First-principles data

- AgB$_{4}$O$_{6}$F (C2), (001) surface plane, O-terminated, with BO beneath: r2SCAN azimuthally averaged tensile surface stress 0.2 N/m
- Pt2CuZn (I4/mmm), (001) surface, ending in half a plane of CuZn over 2 Pt: r2SCAN azimuthally averaged tensile surface stress 1.0 N/m
- Ti3As (P42/n), (100) surface, ending in Ti over As and Ti: r2SCAN azimuthally averaged tensile surface stress 2.1 N/m
- Ba$_{3}$Cu$_{2}$As$_{4}$ (C2/m), (001) surface plane, As-terminated, with Ba beneath: r²SCAN+rVV10 azimuthally averaged tensile surface stress 0.8 N/m
- La$_{3}$Ag$_{4}$Si$_{2}$ (C2/m), (010) surface plane, La$_{3}$Ag$_{4}$Si$_{2}$-terminated, with La$_{3}$Ag$_{4}$Si$_{2}$ beneath: r2SCAN azimuthally averaged tensile surface stress 1.2 N/m
- LaPd$_{4}$Pt$_{2}$ (I4/mmm), (101) surface plane, terminated by a half-occupied layer of La, with Pt beneath: r2SCAN azimuthally averaged tensile surface stress 1.8 N/m
- V$_{4}$Al$_{23}$ (P6$_{3}$/mmc), (10$\bar{1}$0) surface plane, V-terminated, with 4 Al and 2 Al beneath: r2SCAN azimuthally averaged tensile surface stress 2.0 N/m
- MgZn$_{2}$Se$_{3}$ (Cc), (010) surface plane, MgZnSe$_{2}$-terminated, with Zn$_{2}$Se$_{2}$ beneath: r2SCAN azimuthally averaged tensile surface stress 0.2 N/m
- BiPdTe (P213), (110) surface, ending in half a plane of Te over BiPd2Te: r²SCAN+rVV10 azimuthally averaged tensile surface stress 1.3 N/m
- A15 V$_{3}$Co, (111) surface plane, terminated by a half-occupied layer of Co, with 3 V beneath: r2SCAN azimuthally averaged tensile surface stress 3.0 N/m
- KPr(SO$_{4}$)$_{2}$ (P$\bar{1}$), (011) surface plane, K-terminated, with O beneath: r2SCAN azimuthally averaged tensile surface stress 0.7 N/m
- TlSn2Br5 (I4/mcm), (001) surface, ending in half a plane of Sn2Br over 2 Br: r²SCAN+rVV10 azimuthally averaged tensile surface stress 0.3 N/m
- layered perovskite distrontium ruthenate, (101) surface plane, terminated by a half-occupied layer of O, with Sr beneath: r2SCAN azimuthally averaged tensile surface stress 0.3 N/m
- HfNiCuIn (F$\bar{4}$3m), (100) surface plane, terminated by a half-occupied layer of NiCu, with HfIn beneath: r2SCAN azimuthally averaged tensile surface stress 1.6 N/m
- PtSnSe (Pca2$_{1}$), (010) surface plane, Se-terminated, with Pt beneath: r2SCAN azimuthally averaged tensile surface stress 0.5 N/m
- Y$_{3}$Pd$_{4}$ (R$\bar{3}$), (10$\bar{1}$1) surface plane, terminated by a half-occupied layer of Pd, with Pd and Y beneath: r2SCAN azimuthally averaged tensile surface stress 1.4 N/m
- Au$_{2}$InGa$_{2}$ (P6$_{3}$/mmc), (10$\bar{1}$1) surface plane, Ga-terminated, with InGa beneath: r2SCAN azimuthally averaged tensile surface stress 0.0 N/m
- delafossite copper scandium oxide (R$\bar{3}$m), (01$\bar{1}$2) surface plane, O-terminated, with CuSc beneath: r2SCAN azimuthally averaged tensile surface stress 0.5 N/m
- GdNiAl2 (Cmcm), (010) surface, ending in Gd over 2 Al: r2SCAN azimuthally averaged tensile surface stress 0.4 N/m
- Tl$_{6}$TeO$_{6}$ (R$\bar{3}$), (10$\bar{1}$1) surface plane, Tl-terminated, with TlO beneath: r2SCAN azimuthally averaged tensile surface stress 0.4 N/m
- PrTeCl (P4/nmm), (001) surface plane, Te-terminated, with Pr beneath: r²SCAN+rVV10 (remark: 4f levels left out) azimuthally averaged tensile surface stress 2.2 N/m
- ZrPt (Cmcm), (021) surface, ending in Pt over Zr: r2SCAN azimuthally averaged tensile surface stress 0.7 N/m
- HfSiS (P4/nmm), (001) surface plane, S-terminated, with Hf beneath: r2SCAN azimuthally averaged tensile surface stress 3.4 N/m
- MnGaSn (I4/mmm), (101) surface plane, terminated by a half-occupied layer of Mn, with Sn beneath: r2SCAN azimuthally averaged tensile surface stress 1.2 N/m
- PrSbTe (P4/nmm), (100) surface plane, PrSbTe-terminated, with PrSbTe beneath: r²SCAN+rVV10 azimuthally averaged tensile surface stress 0.6 N/m
- MnTa$_{4}$S$_{8}$ (P6$_{3}$/mmc), (10$\bar{1}$0) surface plane, Ta-terminated, with 2 S beneath: r2SCAN azimuthally averaged tensile surface stress 0.9 N/m
- La$_{6}$SnP$_{4}$ (Cmcm), (010) surface plane, terminated by Sn (out of LaSn), with 2 La, La (out of LaSn) and 2 P beneath: r²SCAN+rVV10 azimuthally averaged tensile surface stress 0.0 N/m
- ruarsite (RuAsS) (P2$_{1}$/c), (001) surface plane, As-terminated, with S beneath: r2SCAN azimuthally averaged tensile surface stress -0.9 N/m
- RbHoSe$_{2}$ (R$\bar{3}$m), (10$\bar{1}$4) surface plane, Se-terminated, with RbHo beneath: r²SCAN+rVV10 (remark: 4f levels left out) azimuthally averaged tensile surface stress 0.5 N/m
- NdRuAsO (P4/nmm), (100) surface, ending in NdRuAsO over NdRuAsO: r2SCAN azimuthally averaged tensile surface stress 0.7 N/m
- Ti$_{3}$AlN (Cmcm), (010) surface plane, terminated by a half-occupied layer of Al, with 2 Ti beneath: r2SCAN azimuthally averaged tensile surface stress 3.2 N/m
- LaCuSb$_{2}$ (P4/nmm), (001) surface plane, terminated by a half-occupied layer of Sb, with La beneath: r²SCAN+rVV10 azimuthally averaged tensile surface stress 0.3 N/m